Calculated properties

When the reaction AlH3(NMe3) → AlH3* + NMe3 (AlH3(NMe3) = trihydrido(trimethylamine)aluminium) at a full inhibitor layer of (dimethylamino)trimethylsilane (bound by SiMe3(NMe2) + H* → SiC3H9* + C2H7N; 2.8 per nm²), less one molecule per cell, on a-SiO2 with an OH site density of 4.1 sites/nm² (in-plane cell area 1.45 nm², pressure of the gas 10 Pa) is calculated with transition-state theory on optB88-vdW//r²SCAN+rVV10 (remark: not checked against measurements; from a constrained structure, not a true saddle; one patch of a glass that a learned potential made; the products lie above the transition state; the slab has a lower form; with estimated vibrations), the Arrhenius activation energy for reaction from the adsorbed state (250 °C) is 0.54 eV, the common logarithm of the forward reaction rate coefficient (per second, from the adsorbed state) at 250 °C is 7.5 and the log10 of the reaction probability per surface collision at 250 °C is -4.2.

When the reaction [C2H5O]* + MoCl5 → Cl* + [C2H5O]MoCl4 at a full inhibitor layer of ethanol (bound by EtOH + OH* → C2H5O* + H2O; 3.4 per nm²), less one molecule per cell, on W native oxide, modeled as a-WO3 with 4.1 OH/nm² (in-plane cell area 1.46 nm², pressure of the gas 10 Pa) is calculated with transition-state theory on optB88-vdW//r²SCAN+rVV10 (remark: not checked against measurements; a higher saddle may lie on the way; a lower path may exist; an unconfirmed saddle; one patch of a glass that a learned potential made; with estimated vibrations), the log10 of net reaction events per site per second at 250 °C, disregarding competing reactions is -7.5, the log10 of net reaction events per site per second at 400 °C, disregarding competing reactions is -6.0 and the log10 of net reaction events per site per second at 550 °C, disregarding competing reactions is -5.0.